DFT results

| Compound | Symmetry | System | Theory | Remark | Result |
|---|---|---|---|---|---|
| ZnO (zinc(II) oxide) | P63mc | glide on (0001) with slip vector 1/3[1-100], glide set, p = 2×10²⁰ cm⁻³ | PBEsol on r²SCAN geometries | not checked against measurements | unstable stacking fault energy γ_usf with relaxation only normal to the slip plane 944 mJ/m²; generalized stacking fault energy (GSFE) at the end of the slip path, relaxed only normal to the fault plane 53.3 mJ/m² |
| MoC | P-6m2 | slip by 1/3[11-20] on (0001) | RPBE on r²SCAN geometries | not checked against measurements | unstable stacking fault energy γ_usf with relaxation only normal to the slip plane 3488 mJ/m² |
| TiSi2 | Fddd | slip by 1/2[01-1] on (011), between atomic planes 2.08 Å apart, axes b < a < c | r²SCAN | not checked against measurements | unstable stacking fault energy γ_usf with relaxation only normal to the slip plane 2214 mJ/m²; fractional slip displacement at the energy maximum, relaxed only along the plane normal 0.31; maximum restoring stress, relaxation along the plane normal only 21.60 GPa |
| NiGa | Pm-3m | slip by 1/2[11-1] on (112) | r²SCAN | not checked against measurements; the energy rises all the way to the end | unstable stacking fault energy γ_usf with relaxation only normal to the slip plane 725 mJ/m²; fractional slip displacement at the energy maximum, relaxed only along the plane normal 1 |
| AlSb | F-43m | slip by 1/6[11-2] on (111), in the glide set, with 10×10²⁰ free electrons per cm³ | PBEsol on r²SCAN geometries | not checked against measurements | unstable stacking fault energy γ_usf with relaxation only normal to the slip plane 1065 mJ/m²; generalized stacking fault energy (GSFE) at the end of the slip path, relaxed only normal to the fault plane 14.8 mJ/m² |
| Ru (ruthenium metal) | Fm-3m | glide on (111) with slip vector 1/2[1-10] | LDA on r²SCAN geometries | not checked against measurements | unstable stacking fault energy γ_usf with relaxation only normal to the slip plane 1321 mJ/m² |
| Si (silicon) | Fd-3m | glide on (111) with slip vector 1/2[1-10], shuffle-type slip, 2×10²⁰ e⁻/cm³ of free carriers | HSE06 on r²SCAN geometries | not checked against measurements; the cell has little or no gap | unstable SFE with both in-plane and out-of-plane relaxation 1771 mJ/m² |
| TiAl | P4/mmm | slip by 1/6[11-2] on (111), under 2% tensile biaxial strain in the plane | r²SCAN | not checked against measurements; a lower, probably false magnetic state was set aside | unstable stacking fault energy γ_usf with relaxation only normal to the slip plane 382 mJ/m²; fractional slip displacement at the energy maximum, relaxed only along the plane normal 0.63; generalized stacking fault energy (GSFE) at the end of the slip path, relaxed only normal to the fault plane 200 mJ/m² |